Computed values

formula & space group & system & functional & remark & lowest plasmon energy for the most conductive or the average polarisation [eV] \\
\hline
Zr$_5$Sn$_3$ & P6$_3$/mcm, hexagonal & wavelength: 1550, thickness: 10 & PBEsol, for the best-conducting or the mean polarisation & above a zero of ε1 at 0.96 eV that is too damped to count & 15.68 \\
Cu7Zn9 & Pm-3m & - & r2SCAN, for the best-conducting or the mean polarisation & - & 2.24 \\
η-Ti$_3$NiAl$_2$N & - & - & r2SCAN, for the best-conducting or the mean polarisation & above a zero of ε1 at 1.22 eV that is too damped to count & 17.87 \\
HoMnGe & Pnma, orthorhombic & - & r2SCAN, for the best-conducting or the mean polarisation & above a zero of ε1 at 0.33 eV that is too damped to count & 15.65 \\
Sc$_3$Ti$_2$N$_4$ & P$\bar{3}$m1, trigonal & wavelength: 500, thickness: 10 & r2SCAN, for the best-conducting or the mean polarisation & above a zero of ε1 at 0.54 eV that is too damped to count & 2.46 \\
Ni$_5$Zn$_2$Sb & I4/mmm, tetragonal & - & r2SCAN, for the best-conducting or the mean polarisation & above a zero of ε1 at 3.25 eV that is too damped to count & 16.80 \\
Sc$_3$IrO & Cmcm, orthorhombic & - & r2SCAN, for the best-conducting or the mean polarisation & above a zero of ε1 at 1.11 eV that is too damped to count & 8.66 \\
monoclinic Cr$_3$Se$_4$ & - & - & r2SCAN, for the best-conducting or the mean polarisation & above a zero of ε1 at 0.79 eV that is too damped to count & 20.46 \\